Computed values

ScTa40Sb8Se8 [C2] by r2SCAN → shear modulus 34 GPa, Young's modulus 90 GPa
molybdenum(IV) selenide (MoSe2) [P-6m2] by r2SCAN+rVV10 → binding energy of a hydrogen-like acceptor 156.3 meV, orbital radius of a hydrogen-like acceptor 4.4 Å, binding energy of a hydrogen-like donor 90.6 meV, orbital radius of a hydrogen-like donor 7.7 Å, static permittivity that screens a point charge 10.4
HgZn2SiS5 [P1], P atom occupying a S lattice site by the study of a defect (r2SCAN+rVV10, along one configuration coordinate) → room-temperature width of the acceptor's emission band 0.35 eV, defect's Huang-Rhys factor 14.8
rhenium tetraboride (ReB4) [P63/mmc] by r2SCAN → shear modulus 241 GPa, Young's modulus 579 GPa
BaCa2Zn3Te2O12(110) surface [I41/acd] by r2SCAN → surface energy 1.75 J/m2
Cu16Al16SnTe15S16 [P1] by B3LYP → calculated band gap 1.31 eV
Li11Hg4Sn4SbTe20 [I-4] by r2SCAN+rVV10 → volume 32.1 Å³/atom
Zr9N10 [R3m] by r2SCAN → density 6.68 g/cm³, energy above competing phases 81 meV/atom, cohesive energy 7.03 eV/atom, states at Fermi level 0.20 per eV per atom
Mg8Hg3TcTe12 [P1] by r2SCAN+rVV10 → bulk modulus 40 GPa
RhTaO4 [Pnc2] by r2SCAN → volume 11.1 Å³/atom
Ge3MoTe3O2F16 [P1] by r2SCAN+rVV10 → formation energy -2.27 eV/atom
cubic Laves phase GdAl2(311) surface by r2SCAN → surface energy 1.34 J/m2
calcium metastannate (CaSnO3) [R-3], (10-17) surface by r2SCAN → surface energy 1.10 J/m2
Ni2GeTe [P3m1], (0001) surface, slab: large by r2SCAN → adsorption energy of F by r2SCAN -0.44 eV
CsGaOF2 [Pbcm] by r2SCAN → net magnetic moment 0.00 μB/atom
Mn3Pd5CuPb [C2/m] by r2SCAN → shear modulus 49 GPa, Young's modulus 130 GPa
BiZnO2F [P4mm], (103) surface by r2SCAN+rVV10 → surface energy 0.90 J/m2
CuHg2PCl2 [I41/amd] by HSE06 → net magnetic moment 0.00 μB/atom
LiInGeSe4 [I-4] by r2SCAN+rVV10 → volume 26.8 Å³/atom
Ca5Mg4(AsO4)6 [I4122], ion: Mn2+, site: Mg by r2SCAN+U, scaled to measurement → energy of Mn²⁺'s emission from r2SCAN+U 1.81 eV
Sc2Sn3Bi(116) surface [I41/amd] by r2SCAN → work function 4.16 eV
Ta2Te [P4/nmm] by PBEsol → density 12.80 g/cm³, energy above competing phases -8 meV/atom, states at Fermi level 0.81 per eV per atom
CaBeAlPN4 [P31] by DD-r2SCANH → calculated band gap 5.76 eV
La2CuAu3 [Imm2], neutral Cu-site vacancy by r2SCAN → change of the net moment by a vacancy 0.00 μB